{"formula": "CrPt6Y", "sg": "P4/mmm, no. 123", "case": "neutral Y_Pt center (next to 8 Pt and 4 Y), 32-atom cell", "xc": "HSE06 hybrid DFT", "remark": "doubtful: the cells may be in different spin or electronic states, so their differences needn't come from the stated change", "mean density of states in a window of roughly ±0.4 eV centred on E_F [states/eV per atom]": 0.481, "degree of spin polarisation around E_F [%]": 18.47, "cell spin magnetic moment [μB]": 12.31}
{"formula": "NbS4W", "sg": "P1, no. 1", "case": "neutral Vac_W center, 36-atom cell, from the pure elements", "xc": "HSE06+D3(BJ)", "remark": "doubtful: it includes the strain energy of another functional's geometry", "formation enthalpy [eV]": 6.99}
{"formula": "BiSbSc2Te6", "sg": "P1, no. 1", "case": "Cd_Sc center (site 2 of 2), 1 in 6", "xc": "rVV10", "ΔE_sub [eV]": 2.78}
{"formula": "HfTaNbWSi2", "sg": "Cm", "xc": "AM05", "mean density of states in a window of roughly ±0.4 eV centred on E_F [states/eV per atom]": 0.637}
{"formula": "Hf2N3Y2", "sg": "C2/m, no. 12", "xc": "DFT (PBEsol)", "lowest optical phonon frequency at Γ (imaginary shown as negative) [cm^-1]": 112.9}
{"formula": "AuCu2La", "sg": "R3m, no. 160", "case": "(11-20) slab, 8.6 Å film", "xc": "HSE06 hybrid DFT", "mean density of states in a window of roughly ±0.2 eV centred on E_F [states/eV per atom]": 0.475}
{"formula": "WGe2", "sg": "Pnma", "case": "(001) surface, 12.8 Å film", "xc": "DFT (PBEsol)", "work function [eV]": 4.15}
{"formula": "wolframite-type InO4V", "case": "Se_V center, 1 in 4", "xc": "r2SCAN meta-GGA", "length of lattice vector a [Å]": 4.721, "unit cell dimension b [Å]": 5.629, "lattice parameter c [Å]": 4.990, "average nearest-neighbor distance at the 6-coordinate dopant site [Å]": 1.875, "ΔV/V (per-atom volumes) [%]": 0.518}
{"formula": "Pd4Sb4Ti2Zr", "sg": "I-42m, no. 121", "xc": "r2SCAN meta-GGA", "computed energy gap [eV]": 0.83}
{"formula": "MnFe2Co8Ni", "sg": "Cmm2", "case": "(010) surface, 5.2 Å film", "xc": "r2SCAN meta-GGA", "remark": "doubtful: it includes the strain energy of another functional's geometry", "E_surf [J m⁻²]": 2.28}
{"formula": "L12 Pd3Ti", "sg": "Pm-3m, no. 221", "case": "vanadium incorporated on the Ti sublattice, 1 in 8", "xc": "r2SCAN meta-GGA", "degree of spin polarisation around E_F [%]": 21.75, "highest spin magnetic moment among all atomic sites [μB]": 2.025}
{"formula": "CoCu3Pt3", "sg": "R3m, no. 160", "case": "(11-20) slab, 4.0 Å film", "xc": "r2SCAN meta-GGA", "mean density of states in a window of roughly ±0.2 eV centred on E_F [states/eV per atom]": 0.754, "degree of spin polarisation around E_F [%]": -42.65, "highest spin magnetic moment among all atomic sites [μB]": 2.082}
{"formula": "AuCa2Zn3", "sg": "Cm, no. 8", "xc": "DFT (PBEsol)", "computed energy gap [eV]": 0.00}
{"formula": "S", "sg": "P32, no. 145", "case": "Pt_S center (site 1 of 2), 1 in 27", "xc": "DFT-LDA", "remark": "doubtful: it includes the strain energy of another functional's geometry", "ΔE_sub [eV]": 0.58}
{"formula": "Sr2SbBr", "sg": "I41/amd", "case": "(101) surface, 5.8 Å film", "xc": "r2SCAN+D4+SOC", "ionization potential [eV]": 3.09}
{"formula": "B2Mo3", "sg": "P4/mbm, no. 127", "case": "Sc_Mo center (6-fold site), 1 in 18", "xc": "DFT (PBEsol)", "mean density of states in a window of roughly ±0.4 eV centred on E_F [states/eV per atom]": 0.494}
{"formula": "Bi2In2Sb2Te9", "sg": "C2/m, no. 12", "case": "isolated sheet, 1 layer", "xc": "rVV10", "ionization potential [eV]": 5.34}
{"formula": "AgCu5Ni", "sg": "I4mm, no. 107", "case": "(100) slab, 6.6 Å film", "xc": "HSE06 hybrid DFT", "computed energy gap [eV]": 0.00}
{"formula": "Ti2IrO5", "sg": "C2/m", "case": "(001) surface, 9.7 Å film", "xc": "r2SCAN meta-GGA", "mean distance to the closest neighbouring atom [Å]": 1.910, "film thickness measured between the outermost atomic centers [Å]": 7.888, "closest atom–atom distance [Å]": 1.789}
{"formula": "Au5Al", "sg": "P-62m", "case": "(10-10) surface, 17.2 Å film", "xc": "HSE06 hybrid DFT", "remark": "doubtful: it includes the strain energy of another functional's geometry", "E_surf [J m⁻²]": 0.96}
{"formula": "AsBaFRu", "sg": "P4/nmm, no. 129", "xc": "r2SCAN meta-GGA", "volume per atom [Å³ per atom]": 20.5}
{"formula": "As3BaMn3", "sg": "P63/m, no. 176", "xc": "r2SCAN meta-GGA", "remark": "doubtful: it relaxed to a cell whose proportions differ from the given one's by over 8%", "volume per atom [Å³ per atom]": 22.9}
{"formula": "Cd4HgSe6Zn", "sg": "P3m1, no. 156", "case": "neutral Se_i center, 48-atom cell, from the pure elements", "xc": "AM05", "remark": "doubtful: it includes the strain energy of another functional's geometry", "formation enthalpy [eV]": 1.38}
{"formula": "B2Co2Nd", "sg": "I4/mmm, no. 139", "xc": "PBEsol+SOC", "magnetic moment per atom [μ_B/atom]": 0.62, "expt.": "saturation moment per atom 0.252 μB"}